Compound  System  Method  Remark  Free-surface segregation energy from a substitutional site in bulk NiAl (negative if bound) (solute on the NiAl fracture surface) [eV]
tungsten substituting for aluminum at the coincidence interface of NiAl(110) with body-centered cubic tantalum (110)  solute coverage 1 atom per 0.70 nm², 2:3 coincidence cell, 0° rotation, Ta strained 0.1% and 0.1%  DFT (r2SCAN)  not checked against measurements; an idealized interface, with no sites tried inside the Ta; the conductor would break within itself first  -0.38